DFT results

| crystal | symmetry | functional | result | expt. |
|---|---|---|---|---|
| CrTi3N4 | R-3m | SevenNet-0 (machine-learned potential) | elastic constant C44 85.68 GPa; Poisson's ratio (Hill average) 0.367; longitudinal speed of sound in a polycrystal 8.448 km/s; transverse speed of sound in a polycrystal 3.874 km/s; elastic Debye temperature 611.2 K | - |
| LuYSb | P4/nmm | PET-MAD-S 1.6 (machine-learned potential) | elastic constant C44 28.51 GPa; Poisson's ratio (Hill average) 0.277; longitudinal speed of sound in a polycrystal 3.602 km/s; transverse speed of sound in a polycrystal 2.001 km/s; elastic Debye temperature 220.1 K | - |
| GaCo2Mn4Si | P-4m2 | PET-OMat-S (machine-learned potential) | elastic constant C44 136.6 GPa; Poisson's ratio (Hill average) 0.264; longitudinal speed of sound in a polycrystal 6.420 km/s; transverse speed of sound in a polycrystal 3.638 km/s; elastic Debye temperature 533.5 K | - |
| Li2Ni9Fe | P4/mmm | PET-OMat-S (machine-learned potential) | elastic constant C44 113.2 GPa; Poisson's ratio (Hill average) 0.295; longitudinal speed of sound in a polycrystal 5.654 km/s; transverse speed of sound in a polycrystal 3.046 km/s; elastic Debye temperature 457.6 K | - |
| Hf3Zr3PtNi | R3 | PET-OMat-S (machine-learned potential) | elastic constant C44 47.40 GPa; Poisson's ratio (Hill average) 0.399; longitudinal speed of sound in a polycrystal 3.683 km/s; transverse speed of sound in a polycrystal 1.512 km/s; elastic Debye temperature 188.7 K | - |
| Ir3NiMn4 | I4/mmm | MACE-MPA-0 (machine-learned potential) | elastic constant C44 146.1 GPa; Poisson's ratio (Hill average) 0.339; longitudinal speed of sound in a polycrystal 4.904 km/s; transverse speed of sound in a polycrystal 2.421 km/s; elastic Debye temperature 338.0 K | - |
| InCo4Pt | P-6m2 | MACE-MPA-0 (machine-learned potential) | elastic constant C44 20.76 GPa; Poisson's ratio (Hill average) 0.432 | - |
| PdCoFe2 | I4/mmm | EAM (force field) | elastic constant C44 79.99 GPa; Poisson's ratio (Hill average) 0.365; longitudinal speed of sound in a polycrystal 4.894 km/s; transverse speed of sound in a polycrystal 2.253 km/s; elastic Debye temperature 325.7 K | - |
| AuCaAs | P-6m2 | PET-OMAD-S (machine-learned potential) | elastic constant C44 19.89 GPa; Poisson's ratio (Hill average) 0.312; longitudinal speed of sound in a polycrystal 3.650 km/s; transverse speed of sound in a polycrystal 1.909 km/s; elastic Debye temperature 226.4 K | - |
| AlCo3Ag3 | R3m | EAM (force field) | elastic constant C44 42.60 GPa; Poisson's ratio (Hill average) 0.342; longitudinal speed of sound in a polycrystal 4.849 km/s; transverse speed of sound in a polycrystal 2.379 km/s; elastic Debye temperature 325.8 K | - |
| NbSc2Sb | P4/mmm | PET-OMat-S (machine-learned potential) | elastic constant C44 51.86 GPa; Poisson's ratio (Hill average) 0.302 | - |
| Sn3Si3N8 | R3 | PET-OMat-S (machine-learned potential) | elastic constant C44 71.94 GPa; Poisson's ratio (Hill average) 0.296; Vickers hardness (empirical estimate) 12.16 GPa; longitudinal speed of sound in a polycrystal 7.279 km/s; transverse speed of sound in a polycrystal 3.914 km/s; elastic Debye temperature 561.2 K | - |
| Ca2YO3 | P-3m1 | MACE-MPA-0 (machine-learned potential) | elastic constant C44 61.42 GPa; Poisson's ratio (Hill average) 0.246; longitudinal speed of sound in a polycrystal 6.867 km/s; transverse speed of sound in a polycrystal 3.985 km/s; elastic Debye temperature 539.2 K | - |
| Zn4HgCdTe6 | P3m1 | MACE-MPA-0+D3(BJ) (machine-learned potential) | elastic constant C44 13.08 GPa; Poisson's ratio (Hill average) 0.347; longitudinal speed of sound in a polycrystal 3.406 km/s; transverse speed of sound in a polycrystal 1.648 km/s; elastic Debye temperature 176.0 K | - |
| ScAsS | P4/nmm | GGA-PBEsol | elastic constant C44 26.97 GPa; Poisson's ratio (Hill average) 0.280; longitudinal speed of sound in a polycrystal 6.031 km/s; transverse speed of sound in a polycrystal 3.331 km/s; elastic Debye temperature 424.7 K | - |
| IrZrAs | P4/nmm | PET-OMat-S (machine-learned potential) | elastic constant C44 36.23 GPa; Poisson's ratio (Hill average) 0.391 | - |
| SrVFeP2 | I-4m2 | PET-OMat-S (machine-learned potential) | elastic constant C44 44.59 GPa; Poisson's ratio (Hill average) 0.266; longitudinal speed of sound in a polycrystal 5.137 km/s; transverse speed of sound in a polycrystal 2.902 km/s; elastic Debye temperature 367.8 K | - |
| InFe6Sb | P4/mmm | PET-OMat-S (machine-learned potential) | elastic constant C44 82.92 GPa; Poisson's ratio (Hill average) 0.295; longitudinal speed of sound in a polycrystal 4.730 km/s; transverse speed of sound in a polycrystal 2.550 km/s; elastic Debye temperature 353.9 K | - |
| ScIn6GaN8 | P3m1 | SevenNet-0+D3(BJ) (machine-learned potential) | elastic constant C44 41.71 GPa; Poisson's ratio (Hill average) 0.338; longitudinal speed of sound in a polycrystal 5.530 km/s; transverse speed of sound in a polycrystal 2.734 km/s; elastic Debye temperature 370.5 K | - |
| Ta2TiCr2C5 | R3m | SevenNet-l3i5 (machine-learned potential) | elastic constant C44 156.4 GPa; Poisson's ratio (Hill average) 0.283; longitudinal speed of sound in a polycrystal 6.795 km/s; transverse speed of sound in a polycrystal 3.737 km/s; elastic Debye temperature 576.8 K | - |
| NbTa2N3 | P-6 | PET-OMat-S (machine-learned potential) | elastic constant C44 188.9 GPa; Poisson's ratio (Hill average) 0.256; longitudinal speed of sound in a polycrystal 6.711 km/s; transverse speed of sound in a polycrystal 3.845 km/s; elastic Debye temperature 561.0 K | - |
| BiAuPd5 | P4/mmm | PET-MAD-S 1.6 (machine-learned potential) | elastic constant C44 49.16 GPa; Poisson's ratio (Hill average) 0.369; longitudinal speed of sound in a polycrystal 3.832 km/s; transverse speed of sound in a polycrystal 1.746 km/s; elastic Debye temperature 224.8 K | - |
| IrCo2Si2 | P3m1 | PET-OMat-S (machine-learned potential) | elastic constant C44 81.61 GPa; Poisson's ratio (Hill average) 0.412 | - |
| Nb4Ga3 | I4/mmm | PET-OMat-S (machine-learned potential) | elastic constant C44 8.61 GPa; Poisson's ratio (Hill average) 0.406 | - |
| Fe7Ni | I4/mmm | EAM (force field) | elastic constant C44 113.8 GPa; Poisson's ratio (Hill average) 0.307; longitudinal speed of sound in a polycrystal 5.732 km/s; transverse speed of sound in a polycrystal 3.023 km/s; elastic Debye temperature 443.0 K | - |
| AgAcTeO6 | P312 | SevenNet-l3i5 (machine-learned potential) | elastic constant C44 47.08 GPa; Poisson's ratio (Hill average) 0.369; longitudinal speed of sound in a polycrystal 4.622 km/s; transverse speed of sound in a polycrystal 2.106 km/s; elastic Debye temperature 285.1 K | - |
| ZnCu2Hf | P4/mmm | r²SCAN | elastic constant C44 73.69 GPa | - |
| BaScSiF | P4/nmm | PET-MAD-S 1.6 (machine-learned potential) | elastic constant C44 21.51 GPa; Poisson's ratio (Hill average) 0.269; longitudinal speed of sound in a polycrystal 4.601 km/s; transverse speed of sound in a polycrystal 2.586 km/s; elastic Debye temperature 291.1 K | - |
| GaAgSe2 | P-4m2 | vdW-DF3-opt2 | elastic constant C44 20.17 GPa; Poisson's ratio (Hill average) 0.368; longitudinal speed of sound in a polycrystal 3.706 km/s; transverse speed of sound in a polycrystal 1.694 km/s; elastic Debye temperature 194.4 K | GaAgSe2 (chalcopyrite, I-42d): Debye temperature 156 K |
| MoHfS2Te2 | P-6m2 | r2SCAN+rVV10 | elastic constant C44 9.92 GPa; Poisson's ratio (Hill average) 0.260 | - |
| CaMg5As4 | P-3m1 | PET-MAD-S 1.6 (machine-learned potential) | elastic constant C44 31.80 GPa; Poisson's ratio (Hill average) 0.255; longitudinal speed of sound in a polycrystal 5.299 km/s; transverse speed of sound in a polycrystal 3.040 km/s; elastic Debye temperature 357.6 K | - |
| Al7Ni | I4/mmm | GGA-PBEsol | elastic constant C44 64.40 GPa; Poisson's ratio (Hill average) 0.269; longitudinal speed of sound in a polycrystal 7.103 km/s; transverse speed of sound in a polycrystal 3.992 km/s; elastic Debye temperature 536.8 K | - |